Computed values

We ran DFT-PBEsol on PbHfSr$_2$O$_6$ (P4/mmm) and found that its ρ$_{calc}$ is 7.561 g cm⁻³, its mean NN distance is 2.237 Å, its lattice parameter a is 4.167 Å, its lattice parameter c is 8.308 Å and its average distance from the Pb site to its 6 nearest neighbors is 2.096 Å. We ran DFT-PBEsol on WTiCO (R3m) and found that its ρ$_{calc}$ is 10.40 g cm⁻³, its mean NN distance is 2.084 Å, its lattice parameter a is 2.988 Å, its lattice parameter c is 16.09 Å and its average distance from the O site to its 6 nearest neighbors is 2.319 Å. We ran DFT-r2SCAN on tungsten mononitride (P6$_3$mc) and found that its ρ$_{calc}$ is 14.07 g cm⁻³, its mean NN distance is 1.993 Å, its lattice parameter a is 2.896 Å, its lattice parameter c is 6.430 Å and its average distance from the W site to its 4 nearest neighbors is 2.052 Å. In experiments on WN (hexagonal, P-6m2), the density is 15940 kg/m³. We ran DFT-PBEsol on GaAgPtMn (F-43m) and found that its ρ$_{calc}$ is 11.89 g cm⁻³, its mean NN distance is 2.687 Å, its lattice parameter a is 6.204 Å and its average distance from the Ga site to its 8 nearest neighbors is 2.687 Å. We ran DFT-PBE on CrTeMoO$_9$ (Amm2) and found that its ρ$_{calc}$ is 4.204 g cm⁻³, its mean NN distance is 1.777 Å, its lattice parameter a is 3.656 Å, its cell parameter along the b axis is 5.495 Å, its lattice parameter c is 16.50 Å and its average distance from the Cr site to its 6 nearest neighbors is 1.874 Å. We ran DFT-PBEsol on HgCdSe$_2$ (P3m1) and found that its ρ$_{calc}$ is 6.843 g cm⁻³, its mean NN distance is 2.645 Å, its lattice parameter a is 4.324 Å, its lattice parameter c is 14.12 Å and its average distance from the Se site to its 4 nearest neighbors is 2.648 Å. When LiTa2O5 (Pmmn) is calculated with PBE+D3(BJ), the ρ$_{calc}$ is 7.634 g cm⁻³, the mean NN distance is 1.958 Å, the lattice parameter a is 4.087 Å, the cell parameter along the b axis is 12.26 Å, the lattice parameter c is 3.898 Å and the average Ta-site bond length (first coordination sphere) is 1.883 Å. When Mg$_3$NAs (Pnma) is calculated with DFT-PBEsol, the ρ$_{calc}$ is 3.611 g cm⁻³, the mean NN distance is 2.247 Å, the lattice parameter a is 5.939 Å, the cell parameter along the b axis is 8.417 Å, the lattice parameter c is 5.955 Å and the average distance from the Mg site to its 2 nearest neighbors is 2.108 Å.